First-principles data

1. MnAl3 in P42/mnm, -0.8% (001) biaxial strain: PBEsol+DMFT largest lasting moment of a d shell in the paramagnet 0.783 μB, largest instantaneous moment of a d shell 1.989 μB, mass enhancement of the quasiparticles 1.807